First-principles data

* divanadium nitride [P-31m], chromium diffusion by exchange with a vacancy, occupying the V lattice site, associated with a missing V atom: RPBE on r2SCAN geometries magnetic moment of Cr in the lowest-energy state 0.29 μ_B